Simulation summary

1. gas-phase dissociative ionization e⁻ + Zr(NEtMe)3 → Zr(NEtMe)2 + NEtMe⁺ (rearranged) + 2 e⁻: r2SCAN-D4//ωB97X-D3(BJ) (remark: not checked against measurements; a ground state's spin is unsure) thermochemical threshold energy at 0 K 9.01 eV
2. H⁻ production by DEA to gas-phase NiHBr with NiBr as the neutral fragment: B2GP-PLYP-D3(BJ)//ωB97X-D3(BJ) (remark: not checked against measurements) thermochemical threshold energy at 0 K 1.27 eV
3. gas-phase dissociative ionization e⁻ + InH2Et → InHEt + H⁺ + 2 e⁻: ωB97M-V//ωB97X-D3(BJ) (remark: not checked against measurements) thermochemical threshold energy at 0 K 16.49 eV
4. F⁻ production by DEA to gas-phase HfOF$_{2}$ with HfOF as the neutral fragment: B2GP-PLYP-D3(BJ)//ωB97X-D3(BJ) (remark: not checked against measurements) thermochemical threshold energy at 0 K 2.92 eV